[r2SCAN] orthorhombic holmium nickelate, (121) slab, outermost layer 4 O, subsurface O: tensile surface stress averaged over directions = 2.4 N/m
[r2SCAN] AgCr2S4 [Fd-3m], (111) slab, outermost layer half a plane of Cr, subsurface Ag: tensile surface stress averaged over directions = -0.1 N/m
[r2SCAN] Mn2CoSn3 [Cmmm], (010) slab, outermost layer half a plane of CoSn, subsurface Sn: tensile surface stress averaged over directions = 0.9 N/m
[r2SCAN] TbRuB2 [Pnma], (001) slab, outermost layer Ru, subsurface Tb: tensile surface stress averaged over directions = 1.7 N/m
[r2SCAN] MAX-phase Mo2GaC, (10-10) slab, outermost layer Ga (out of Mo2Ga), subsurface 2 Mo (out of Mo2Ga) and 2 C: tensile surface stress averaged over directions = 2.7 N/m
[r²SCAN+rVV10] Rb2Se5 [P212121], (001) slab, outermost layer Rb, subsurface Se: tensile surface stress averaged over directions = 0.2 N/m
[r2SCAN] Zr6C2O3N [C2/m], (001) surface, ending in half a plane of O over 3 Zr: tensile surface stress averaged over directions = 0.3 N/m
[r2SCAN] TbCrO4 [I41/amd], (110) surface, ending in 2 O over TbCr, pattern: 2 of 2 that end so: tensile surface stress averaged over directions = 1.4 N/m
[r2SCAN] YTiSi [P4/nmm], (001) slab, outermost layer Y, subsurface Si: tensile surface stress averaged over directions = 1.5 N/m
[r2SCAN] AgCr5S8 [P21/m], (001) slab, outermost layer Ag, subsurface 2 S: tensile surface stress averaged over directions = -0.1 N/m
[r2SCAN] Y3Si [Pnma], (100) slab, outermost layer 2 Y, subsurface Si: tensile surface stress averaged over directions = 1.5 N/m
[r2SCAN] SrCaCuGeSi2 [Fmmm], (111) slab, outermost layer CuSi, subsurface SrCa: tensile surface stress averaged over directions = 0.1 N/m
[r2SCAN] Ba3Zn4Si2 [C2/m], (100) surface, ending in half a plane of Ba over Zn and Si: tensile surface stress averaged over directions = 0.1 N/m
[r²SCAN+U+rVV10] CrF5 (chromium pentafluoride) [Pbcm], (100) slab, outermost layer F, subsurface F and Cr: tensile surface stress averaged over directions = 0.1 N/m
[r2SCAN] BaPtP [P213], (100) slab, outermost layer P, subsurface BaPt: tensile surface stress averaged over directions = 0.6 N/m
[r2SCAN] Hf3TiN4 [Pm-3m], (110) slab, outermost layer half a plane of Hf2N2, subsurface HfTiN2: tensile surface stress averaged over directions = 3.2 N/m
[r2SCAN] B2 ScRh [Pm-3m], (110) slab, outermost layer ScRh, subsurface ScRh: tensile surface stress averaged over directions = 2.3 N/m
[r2SCAN] CaRh3B2 [P6/mmm], (11-20) slab, outermost layer half a plane of Rh, subsurface CaRhB2: tensile surface stress averaged over directions = -0.1 N/m
[r²SCAN+rVV10] tetragonal indium monotelluride, (100) slab, outermost layer Te, subsurface 2 In: tensile surface stress averaged over directions = 0.3 N/m
[r2SCAN] Ba2BiIrO6 [P-1], (111) slab, outermost layer half a plane of Bi, subsurface Ba: tensile surface stress averaged over directions = 1.7 N/m
[r2SCAN] Ti2Co3Ga [P-3m1], (10-10) slab, outermost layer TiCo2Ga, subsurface Ti2Co2: tensile surface stress averaged over directions = 1.9 N/m
[r2SCAN] purple plague (AuAl2) [Fm-3m], (110) surface, ending in half a plane of AuAl2 over AuAl2: tensile surface stress averaged over directions = 0.3 N/m
[r2SCAN] HfMnSi [Pnma], (001) surface, ending in Hf over Si: tensile surface stress averaged over directions = 1.0 N/m
[r2SCAN] hexagonal manganese antimonide, (0001) slab, outermost layer half a plane of Mn, subsurface Sb: tensile surface stress averaged over directions = 0.7 N/m
[r2SCAN] Au3SnP7 [P21/m], (100) slab, outermost layer Au2Sn, subsurface 2 P: tensile surface stress averaged over directions = 0.3 N/m
[r2SCAN] La2HfSe5 [Pnma], (011) surface, ending in La over Se: tensile surface stress averaged over directions = 1.0 N/m
[r²SCAN+rVV10] KTlBr4 [Pnna], (010) slab, outermost layer half a plane of K, subsurface Br: tensile surface stress averaged over directions = -0.1 N/m
[r2SCAN] α-Ti [P63/mmc], (10-10) surface, ending in Ti over Ti: tensile surface stress averaged over directions = 1.6 N/m
[r2SCAN] BaCuScSe3 [Cmcm], (130) slab, outermost layer Cu, subsurface Ba: tensile surface stress averaged over directions = 0.8 N/m
[r²SCAN+rVV10] AgMgSn2Te4 [P2/m], (001) slab, outermost layer half a plane of MgSn, subsurface Te: tensile surface stress averaged over directions = -0.1 N/m
[r2SCAN] Lu2Ta2O7 [Fd-3m], (110) slab, outermost layer half a plane of O, subsurface half a plane of LuTa, half a plane of O and LuTaO3: tensile surface stress averaged over directions = 3.4 N/m
[r2SCAN] L12 ScIr3 [Pm-3m], (110) slab, outermost layer half a plane of Ir, subsurface ScIr: tensile surface stress averaged over directions = 2.3 N/m